Task: estimate the r2SCAN+rVV10 result for Zr2N2S(0001) [P63/mmc] covered by ZrMo2(111) [Fd-3m].
Answer: shortest distance across the interface 1.97 Å and interface dipole potential step ΔV 0.49 eV

Q: What does r2SCAN+rVV10 give for FeS2(100) [Pa-3] covered by SrWO4(001) [I41/a]?
A: The work of separation W_sep is 1.28 J/m², the shortest distance across the interface is 2.10 Å and the interface dipole potential step ΔV is -0.74 eV.